We ran r²SCAN-L on Hf5Te6Ti (P-62m) and found that its N(E) within ~0.4 eV of EF is 0.284 states/eV per atom.

When Zr-site Ti (Ti_Zr) in CZr2 (P-3m1) (Ti doping level: 25%) is calculated with r2SCAN, the N(E) within ~0.4 eV of EF is 0.759 states/eV per atom.

When a neutral Ru vacancy in a sheet of RuS (36-atom cell) is calculated with PBEsol, the N(E) within ~0.4 eV of EF is 0.326 states/eV per atom.

When C5NbSi2Ti2 (P3m1) is calculated with TASK, the N(E) within ~0.4 eV of EF is 0.296 states/eV per atom.

When Nb-site Sb (Sb_Nb) in NbS3Se3W2 (P3m1) (site fraction 1/4) is calculated with MS-B86bl, the N(E) within ~0.4 eV of EF is 0.160 states/eV per atom.

When Se-site Te (Te_Se) (3-fold site) in Co4InSe8 (I-4m2) (site fraction 1/16) is calculated with r²SCAN-L, the N(E) within ~0.4 eV of EF is 0.626 states/eV per atom.

When a neutral Si vacancy in ThSi2 (P6/mmm) (24-atom cell) is calculated with r²SCAN+SOC, the N(E) within ~0.4 eV of EF is 0.530 states/eV per atom.

When a neutral vacant Co site (Va_Co) in AuCo3N (Pm-3m) (supercell size: 35 atoms) is calculated with r2SCAN, the N(E) within ~0.4 eV of EF is 0.569 states/eV per atom, the spin polarization near the Fermi level is -66.19 %, the net μ_spin per cell is 33.98 μ_B and the maximum local spin moment is 1.705 μ_B.

We ran PBEsol on Cu5O8Zn (I-4m2) and found that its N(E) within ~0.4 eV of EF is 0.689 states/eV per atom, its spin polarization near the Fermi level is 27.86 % and its maximum local spin moment is 0.677 μ_B.

When Pt5In2Ga (Pbam) is calculated with GAM, the N(E) within ~0.4 eV of EF is 0.355 states/eV per atom and the ΔE_mix vs. Pbam Pt5Ga3 and Pbam Pt5In3 is -2.697 meV per atom.

When a neutral vacant Sn site (Va_Sn) (site 3 of 3) in La4PdSn3 (Pmm2) (supercell size: 32 atoms) is calculated with r2SCAN, the N(E) within ~0.4 eV of EF is 0.838 states/eV per atom.

When neutral Ir on the In site (Ir_In) in InIrO4 (I41md) (supercell size: 24 atoms) is calculated with TM, the N(E) within ~0.4 eV of EF is 0.529 states/eV per atom.

We ran OFR2 on Ir27RhTi4 (Cmmm) and found that its N(E) within ~0.4 eV of EF is 0.761 states/eV per atom.

We ran r²SCAN+rVV10 on a neutral Pt interstitial in La2VPt3Si4 (P-4m2) (30-atom cell) (remark: doubtful) and found that its N(E) within ~0.4 eV of EF is 0.439 states/eV per atom, its spin polarization near the Fermi level is 3.27 %, its net μ_spin per cell is 2.267 μ_B and its maximum local spin moment is 1.922 μ_B.

When Ir-site In (In_Ir) in Ca2FeIrO6 (C2/m) (site fraction 1/4) is calculated with r2SCAN (remark: not the ground state; doubtful), the N(E) within ~0.4 eV of EF is 0.231 states/eV per atom, the spin polarization near the Fermi level is 89.79 %, the net μ_spin per cell is 12 μ_B and the maximum local spin moment is 3.824 μ_B.

We ran HSE06 on a neutral Si vacancy (10-fold site) in TiTaNi2Si2 (Amm2) (24-atom cell) and found that its N(E) within ~0.4 eV of EF is 0.446 states/eV per atom.

When C-site P (P_C) (site 3 of 3) in C5NTi3V3 (P4/mmm) (site fraction 1/20) is calculated with PBEsol, the N(E) within ~0.4 eV of EF is 0.470 states/eV per atom, the spin polarization near the Fermi level is 1.39 %, the net μ_spin per cell is 0.521 μ_B and the maximum local spin moment is 0.111 μ_B.

We ran HSE12s on AgAl5 (P-3m1) and found that its N(E) within ~0.4 eV of EF is 0.337 states/eV per atom.

When Ga-site Si (Si_Ga) in Ga2InMg9 (P4/mmm) (site fraction 1/8) is calculated with HSE06, the N(E) within ~0.4 eV of EF is 0.344 states/eV per atom.

We ran r²SCAN+rVV10 on CoFe2 (P-6m2) and found that its N(E) within ~0.4 eV of EF is 1.545 states/eV per atom.

When As-site Te (Te_As) (site 2 of 2) in AsB3N2 (P3m1) (site fraction 1/8) is calculated with GAM (remark: doubtful), the N(E) within ~0.4 eV of EF is 0.166 states/eV per atom.

When Ir-site Fe (Fe_Ir) (4-fold site) in Ca2Ir3PtSi4 (C222) (site fraction 1/9) is calculated with LDA, the N(E) within ~0.4 eV of EF is 0.497 states/eV per atom.

We ran r2SCAN on NbO8Sr6 (Fm-3m) and found that its N(E) within ~0.4 eV of EF is 0.439 states/eV per atom.

We ran HSE06 on B3V (C2/m) and found that its N(E) within ~0.4 eV of EF is 0.129 states/eV per atom.